DFT results

Formula; Space group; Case; Theory; Remark; Result; observed
Sc3AgIn2; P4/mmm; (110) surface, 7.1 Å film; DFT (LDA); -; E_vac − E_F 3.63 eV; -
Al2SiSe; I-42d, no. 122; (110) surface plane, d_slab = 8.0 Å; DFT (LDA); doubtful: it includes the strain energy of another functional's geometry; surface energy per unit area 0.82 J/m²; -
zirconium sulfide ZrS2; Fd-3m, no. 227; (001) surface plane, d_slab = 7.7 Å; HISS; -; calculated bandgap 1.85 eV; ZrS2 (P-3m1): band gap = 1.68 eV (n-type)
intermetallic AuCu5Sn4Bi2; P3m1, no. 156; Ag_{Bi} (next to 6 Cu), on 1 of 6 sublattice sites; hybrid DFT (HSE06); -; density of states within about 0.4 eV of the Fermi energy 0.303 states/eV per atom; -